Computed values

monoclinic InGaZnO4 in P2/m, substitutional magnesium impurity at the zinc site paired with a missing indium atom, cation-ordered structure, In site coordinated by 6 O, average distance 2.19 Å, total magnetic moment 2 μB for q = -1 and 1 μB for q = -2 by HSE06 (remark: the same atoms are lower as another defect; the carrier changes its orbital on the way; from an extrapolated curve; such barriers missed their lab check, and real ones can be far lower) → classical electron-capture energy barrier from the crossing of the configuration-coordinate curves, initial charge -1 0.05 eV, ΔEb for e⁻ capture (Marcus), initial charge state -1 0.09 eV, classical hole capture barrier at charge -2 from the configuration coordinate diagram 0.02 eV, Marcus activation energy for hole capture by the defect in charge state -2 0.01 eV
excess Mg atom in non-crystalline ZrO2, Fermi level at the middle of the band gap by PBEsol on r²SCAN geometries (remark: not checked against measurements; a learned potential made the glass) → energetically favored charge state 2 e
reaction Ir(C2H4)2(Cp)* + O* → Ir(cyclo[CCHCHCHCH])(C2H4)2* + OH* on Ir(100) by harmonic transition-state theory on optB88-vdW//rev-vdW-DF2 (remark: the same calculation in rev-vdW-DF2 missed its lab check on barriers; a lower minimum lies just before the saddle; DFT didn't follow the whole path) → log10 of the forward rate coefficient in s⁻¹ per surface site at 200 °C, for unit coverages of the reactants 11.2, log10 of the forward rate coefficient in s⁻¹ per surface site at 300 °C, for unit coverages of the reactants 11.4, log10 of the forward rate coefficient in s⁻¹ per surface site at 400 °C, for unit coverages of the reactants 11.5
silicon native-oxide cluster Si(OSiH3)(SiH3)2-H: hydrolytic Si-H cleavage by water assisted by NH3 in aqueous solution, 3 additional explicit water molecules, 1 M etchant, associative mechanism by ωB97M-V/C-PCM//B3LYP-D4 (remark: this method missed its lab check) → Gibbs energy change ΔG for forming the prereaction complex from the separated reactants at 25 °C 38.3 kJ mol⁻¹, Gibbs free energy of the first transition state (Si-O bond formation and H transfer) relative to the separated reactants at 25 °C 51.5 kJ mol⁻¹, ΔGIM relative to the sum of the isolated reactants (adduct intermediate, T = 25 °C) 44.2 kJ mol⁻¹, relative Gibbs energy of TS2 (Si-H cleavage and H transfer, 25 °C, separated reactants = 0) 72.8 kJ mol⁻¹, G(product complex) − G(separated reactants) at 25 °C -52.5 kJ mol⁻¹
reaction Al(N(CH3)2)3* + ZrCpCl3* → Al(N(CH3)2)3Cl* + ZrCpCl2* on Al-terminated D023-ZrAl3(110) by harmonic transition-state theory on optB88-vdW//rev-vdW-DF2 (remark: the same calculation in rev-vdW-DF2 missed its lab check on barriers) → log10 of the forward rate coefficient in s⁻¹ per surface site at 200 °C, for unit coverages of the reactants 0.5, log10 of the forward rate coefficient in s⁻¹ per surface site at 300 °C, for unit coverages of the reactants 2.6, log10 of the forward rate coefficient in s⁻¹ per surface site at 400 °C, for unit coverages of the reactants 4.1, log10 of the reverse reaction rate per site in s⁻¹ at unit coverages and 300 °C 2.7
cubic AuAl2 in Fm-3m, substitutional rhenium impurity at the gold site by r2SCAN → Re Bader charge -5.10 e, local magnetic moment on Re 0 μ_B, defect relaxation volume 2.5 Å³, closest Re-Al contact 2.53 Å
adsorbed AlH3Cl → adsorbed AlH2Cl + adsorbed H on η2-CuAl(001) with Al/Cu termination, lattice axes labelled so that b < c < a by rev-vdW-DF2 → aluminum-hydrogen distance in the activated complex (bond being broken) 2.64 Å, TS imaginary mode frequency with a frozen slab (absolute value) 84 cm-1, transition-state net Bader charge of the adsorbate -1.07 e, zero-point energy contribution to the forward activation barrier -0.06 eV
clean AlN(10-10), C atom (bonded to H, 2 C and Co; one of 5 alike) of intact adsorbed CoCp(CO)2, coverage = 1.08/nm2 by PBEsol ΔSCF on r²SCAN+rVV10 geometries (remark: its lab check passed, but had no case like this) → C 1s binding energy (referenced to the vacuum level of the adsorbate-free surface, calibrated to one measured line) 290.17 eV
β-Si3N4(10-10) with 4.5 NH2 and 4.5 NH per nm², after replacing 3.0 NH2 per nm² by F, cell area 1.32 nm² by r²SCAN+rVV10 → highest occupied energy level in the top half of the slab with respect to vacuum -5.55 eV, conduction band edge of the slab's upper half on the absolute (vacuum) scale -0.97 eV
reaction Ti(N(CH3)2)3(Cp)* → Ti(CH3NCH2)(N(CH3)2)2(Cp)* + H* on Si-terminated C54-TiSi2(111) precovered with 4.4 I per nm², A = 1.82 nm² by RPBE//rev-vdW-DF2 (remark: the reactant is unbound in this method, so this means little) → activation energy from the adsorbed reactant 1.29 eV
Si-terminated fluorite CoSi2(111) / 7 atomic planes of N-terminated rock-salt TaN(111) / Si-terminated fluorite CoSi2(111) junction, written from the bottom layer up, lattice-matched with 9:13:9 surface cells, strains up to 0.4%, close-packed rows misoriented by 14° at the lower interface and 14° at the upper, upper lead in the same crystal orientation as the lower by r2SCAN (remark: this method missed its lab check; an idealized interface; a layer is distorted or partly rebuilt; counted to the lower form of the bare face) → adhesion work of the lower CoSi2–TaN interface 1.06 J m⁻², W_adh of the upper CoSi2 on TaN 0.92 J m⁻²
subsurface F interstitial in Rh(110), F in its lowest-energy position at depths up to 2.15 Å, 1.6 atoms nm⁻² by rev-vdW-DF2 (remark: this method missed its lab check on pure metals; a host atom moved far off its site) → absorption energy E_abs of F referenced to HF(g) − 1/2 H2(g) (negative when exothermic) 3.97 eV, E_rel with respect to F_ads 4.24 eV
amorphous indium gallium oxide with an atomic In:Ga ratio of 1:1, O atom (bonded to 1 In and 2 Ga at 1.82 to 2.27 Å), pristine, quenched model 6 by LAK on r²SCAN geometries (remark: such values missed their lab check; a learned potential made the glass) → ¹⁷O C_Q -3.68 MHz
surface-bound Ni(CH2CHCH) on aluminum-terminated NiAl(100) by r²SCAN+rVV10//rev-vdW-DF2 (remark: the same calculation in rev-vdW-DF2 missed its lab check) → E_f [reference phases: Ni(s), CH4(g), H2(g)] 1.94 eV
CoCp(CO)2 adsorbed on a free monolayer of WSe2, 0.66 intact molecules per nm² by r²SCAN+rVV10 → net Bader charge of the adsorbate -0.01 e, VL shift upon adsorption -0.37 eV
amorphous phase of Si2N2O, reaction Si-N + H2S → Si-SH + H-N of one molecule with one Si-N bond, one typical site, r(Si–N) = 1.75 Å, CN of attacked Si = 1 O + 3 N, CN of leaving N = 3 Si, θ(Si–N–Si) = 87°, 134° from the reacting bond by r²SCAN on r²SCAN+rVV10 geometries (remark: not checked against measurements; a learned potential made the glass) → energy of the molecular precursor state relative to the gas-phase molecule plus the empty glass 0.48 eV
gas-phase dissociative electron attachment e⁻ + TiCl2(NEtMe) → TiCl(NEtMe)⁻ (rearranged) + Cl by CCSD(T)//ωB97X-D3(BJ) (remark: not checked against measurements; spin-contaminated) → thermodynamic energy threshold E_thr at 0 K 4.23 eV
uncovered (100) face of copper, N atom (bonded to 2 C and Si, and to Cu of the surface; one of 2 alike) of intact adsorbed SiMe2(NMe2)2, coverage = 0.99/nm2 by PBEsol ΔSCF on r²SCAN+rVV10 geometries (remark: its lab check passed, but had no case like this; the hole is probably overscreened in this small cell) → binding energy of the N 1s photoemission line (zero at the Fermi level, calibrated using one measured line) 399.69 eV
dissociation of adsorbed Co(CH2CHCH2)(CO)3 into adsorbed Co(CH2CHCH2)(CO)2 and CO on Si-terminated CoSi2(111) with 8.1 preadsorbed H atoms per nm², A = 1.49 nm² by r²SCAN+rVV10//rev-vdW-DF2 (remark: the same calculation in rev-vdW-DF2 missed its lab check on clean surfaces' barriers; the layer has a lower arrangement that the search missed) → activation energy from the adsorbed reactant 0.25 eV
regular Si-O bond near the o-Hf0.5Zr0.5O2(100)/a-SiO2 interface, 0.1 Å into the amorphous SiO2 from interface 2, total charge 0, reaction: among the atoms of Si-O + H2, a step that breaks Si-O and H-H and forms Zr-O, Si-H and O-H by r²SCAN+rVV10 (remark: one path at one site in one model; a more direct path may be much lower; not checked against measurements) → saddle-point energy relative to the neutral site and H2 at infinite separation 2.49 eV
gas-phase reaction Hf(CH3)2Cp2 + SiH(NH2)3 → HfH(CH3)2Cp + Si(NH2)3(cyclo[CHCHCHCHCH]), second reactant: a molecular model of a hydride on nitride; surface modeled: silicon nitride by PW6B95-D3(BJ)//ωB97X-D3(BJ) (remark: not checked against measurements; the saddle lies below the separated products; another of the model's groups binds in the highest saddle, which may lie too low) → activation enthalpy ΔH‡ at 298 K for the singlet pathway from isolated reactants 131.0 kJ mol⁻¹
amorphous In-Ga-Zn oxide (In:Ga:Zn = 10:1:1), In atom (bonded to 5 O; 2.84 Å from the defect) at interstitial H (charge +1; as a hydroxyl; nearest metals In at 2.5 Å, In at 2.6 Å, In at 2.6 Å, In at 2.8 Å and In at 3.1 Å) by LAK on r²SCAN geometries (remark: such values missed their lab check, which had only other elements; a learned potential made the glass; includes a lasting rearrangement of the glass) → ¹¹⁵In quadrupolar coupling constant C_Q 104 MHz
reconstructed β-Ga2O3(010) without any termination, recoil ejection of Ga from the surface, Ga recoil at polar 25° from the outward normal, random open azimuth, Ga 0.29 Å below the topmost atom with 4 bonds to surface O atoms, 1.37 nm² slab cell, 0 K by r2SCAN (remark: on a coarse k-mesh that may miss the band edges) → computed bandgap (Eg) of the slab model before recoil momentum is imparted 1.99 eV
amorphous gallium zinc oxide with an atomic Ga:Zn ratio of 2:1, O atom (bonded to 2 Ga and 1 Zn at 1.84 to 2.07 Å) (the lower in coupling of 2 such), pristine, quenched model 5 by LAK on r²SCAN geometries (remark: such values missed their lab check; a learned potential made the glass; the sign means little, as η is near 1) → ¹⁷O C_Q 4.05 MHz